* TiNb (No. 227): r²SCAN density of states within about 0.2 eV of the Fermi level 1.889 states/eV per atom, mean Fermi velocity 3.342 10⁵ m/s, shear modulus (Hill average) 16.92 GPa, Young's modulus (Hill average) 48.82 GPa, elastic constant C11 169.9 GPa, elastic constant C12 128.4 GPa [experimental value: Ti0.5Nb0.5 (alloy, β, Im-3m): Young's modulus = 85 GPa (polycrystal, annealed 800 C, water quenched)]